First-principles data

Q: What does r²SCAN+rVV10 give for La2SiTe [P63/mmc]?
A: The absorption of a small sphere in water (400 to 700 nm) is 12 μm²/μm³ and the absorption of a small sphere in water (700 to 1350 nm) is 6.1 μm²/μm³.

Task: estimate the r²SCAN result for La2Pd2In [Cmmm].
Answer: absorption of a small sphere in water (400 to 700 nm) 19 μm²/μm³ and absorption of a small sphere in water (700 to 1350 nm) 6.5 μm²/μm³

Task: estimate the r²SCAN result for VMnFe6 [No. 200].
Answer: absorption of a small sphere in water (400 to 700 nm) 11 μm²/μm³ and absorption of a small sphere in water (700 to 1350 nm) 3.2 μm²/μm³

Task: estimate the r²SCAN result for Rh3Pd2Ga3 [No. 71].
Answer: absorption of a small sphere in water (400 to 700 nm) 19 μm²/μm³ and absorption of a small sphere in water (700 to 1350 nm) 4.9 μm²/μm³

Q: What does r²SCAN give for DySe2 [No. 129]?
A: The absorption of a small sphere in water (400 to 700 nm) is 24 μm²/μm³ and the absorption of a small sphere in water (700 to 1350 nm) is 4.4 μm²/μm³.

Q: What does r²SCAN give for SrYGa3 [Cmcm]?
A: The absorption of a small sphere in water (400 to 700 nm) is 18 μm²/μm³ and the absorption of a small sphere in water (700 to 1350 nm) is 6.6 μm²/μm³.

Q: What does r²SCAN give for Ca2Pt4ZnSi3 [No. 115]?
A: The absorption of a small sphere in water (400 to 700 nm) is 25 μm²/μm³ and the absorption of a small sphere in water (700 to 1350 nm) is 5.9 μm²/μm³.

Q: What does r²SCAN+rVV10 give for CaLa4Sb5 [No. 71]?
A: The absorption of a small sphere in water (400 to 700 nm) is 12 μm²/μm³ and the absorption of a small sphere in water (700 to 1350 nm) is 8.7 μm²/μm³.

Q: What does r²SCAN give for Mg3Si2 [P43212]?
A: The absorption of a small sphere in water (400 to 700 nm) is 9.5 μm²/μm³ and the absorption of a small sphere in water (700 to 1350 nm) is 3.2 μm²/μm³.

Task: estimate the r²SCAN result for AgBi3O6 [Cmc21].
Answer: absorption of a small sphere in water (400 to 700 nm) 6.8 μm²/μm³ and absorption of a small sphere in water (700 to 1350 nm) 9.4 μm²/μm³

Q: What does r²SCAN give for ScNiAuZn [No. 216]?
A: The absorption of a small sphere in water (400 to 700 nm) is 26 μm²/μm³ and the absorption of a small sphere in water (700 to 1350 nm) is 4.9 μm²/μm³.

Q: What does r²SCAN give for Ba2CaBiO5 [No. 36]?
A: The absorption of a small sphere in water (400 to 700 nm) is 2.9 μm²/μm³ and the absorption of a small sphere in water (700 to 1350 nm) is 7.0 μm²/μm³.

Task: estimate the r²SCAN result for HfMn4Al8 [I4/mmm].
Answer: absorption of a small sphere in water (400 to 700 nm) 16 μm²/μm³ and absorption of a small sphere in water (700 to 1350 nm) 5.5 μm²/μm³

Task: estimate the r²SCAN result for NiRh4Ga3 [No. 47].
Answer: absorption of a small sphere in water (400 to 700 nm) 14 μm²/μm³ and absorption of a small sphere in water (700 to 1350 nm) 4.4 μm²/μm³

Task: estimate the r²SCAN+rVV10 result for La5GeS4 [I4/m].
Answer: absorption of a small sphere in water (400 to 700 nm) 21 μm²/μm³ and absorption of a small sphere in water (700 to 1350 nm) 20 μm²/μm³

Task: estimate the r²SCAN+rVV10 result for CsPd2Bi [No. 59].
Answer: absorption of a small sphere in water (400 to 700 nm) 24 μm²/μm³ and absorption of a small sphere in water (700 to 1350 nm) 8.9 μm²/μm³

Task: estimate the r²SCAN result for BaScCo4P4 [No. 123].
Answer: absorption of a small sphere in water (400 to 700 nm) 20 μm²/μm³ and absorption of a small sphere in water (700 to 1350 nm) 8.1 μm²/μm³

Task: estimate the r²SCAN result for Pt5AgZn6 [Cmmm].
Answer: absorption of a small sphere in water (400 to 700 nm) 22 μm²/μm³ and absorption of a small sphere in water (700 to 1350 nm) 5.0 μm²/μm³

Q: What does r²SCAN give for Sc2NiAl4Si2 [No. 139]?
A: The absorption of a small sphere in water (400 to 700 nm) is 11 μm²/μm³ and the absorption of a small sphere in water (700 to 1350 nm) is 5.3 μm²/μm³.

Q: What does r²SCAN give for Ni3C [No. 167]?
A: The absorption of a small sphere in water (400 to 700 nm) is 16 μm²/μm³ and the absorption of a small sphere in water (700 to 1350 nm) is 5.8 μm²/μm³.

Task: estimate the r²SCAN+rVV10 result for Au4GeBi5 [No. 12].
Answer: absorption of a small sphere in water (400 to 700 nm) 12 μm²/μm³ and absorption of a small sphere in water (700 to 1350 nm) 2.6 μm²/μm³

Task: estimate the r²SCAN result for SrCu6As4 [I4/mmm].
Answer: absorption of a small sphere in water (400 to 700 nm) 18 μm²/μm³ and absorption of a small sphere in water (700 to 1350 nm) 10 μm²/μm³

Task: estimate the r²SCAN result for Ni2P [P-62m].
Answer: absorption of a small sphere in water (400 to 700 nm) 17 μm²/μm³ and absorption of a small sphere in water (700 to 1350 nm) 6.0 μm²/μm³

Task: estimate the r²SCAN result for Y2Ir3CuSi4 [No. 115].
Answer: absorption of a small sphere in water (400 to 700 nm) 26 μm²/μm³ and absorption of a small sphere in water (700 to 1350 nm) 4.7 μm²/μm³

Task: estimate the r²SCAN result for ZrNi2B2 [No. 36].
Answer: absorption of a small sphere in water (400 to 700 nm) 17 μm²/μm³ and absorption of a small sphere in water (700 to 1350 nm) 5.1 μm²/μm³

Task: estimate the r²SCAN result for La3RhAg [No. 63].
Answer: absorption of a small sphere in water (400 to 700 nm) 21 μm²/μm³ and absorption of a small sphere in water (700 to 1350 nm) 5.6 μm²/μm³

Q: What does r²SCAN give for CaScZn17 [R3m]?
A: The absorption of a small sphere in water (400 to 700 nm) is 9.1 μm²/μm³ and the absorption of a small sphere in water (700 to 1350 nm) is 4.2 μm²/μm³.

Q: What does r²SCAN give for TiNi4Cu [No. 216]?
A: The absorption of a small sphere in water (400 to 700 nm) is 13 μm²/μm³ and the absorption of a small sphere in water (700 to 1350 nm) is 3.0 μm²/μm³.

Task: estimate the r²SCAN result for Ta4Nb3Pt [No. 123].
Answer: absorption of a small sphere in water (400 to 700 nm) 13 μm²/μm³ and absorption of a small sphere in water (700 to 1350 nm) 3.8 μm²/μm³

Q: What does r²SCAN give for Mn2Ga5 [No. 127]?
A: The absorption of a small sphere in water (400 to 700 nm) is 13 μm²/μm³ and the absorption of a small sphere in water (700 to 1350 nm) is 4.2 μm²/μm³.

Task: estimate the r²SCAN result for Ag8Zn3Ga2 [No. 12].
Answer: absorption of a small sphere in water (400 to 700 nm) 15 μm²/μm³ and absorption of a small sphere in water (700 to 1350 nm) 3.2 μm²/μm³

Task: estimate the r²SCAN result for Y8IrGa2 [C2/m].
Answer: absorption of a small sphere in water (400 to 700 nm) 19 μm²/μm³ and absorption of a small sphere in water (700 to 1350 nm) 5.3 μm²/μm³